## Rb2RhCo2S4 [Fmmm], (110) surface, 4.9 Å film
DFT (LDA) results
VBM depth below vacuum: 2.69 eV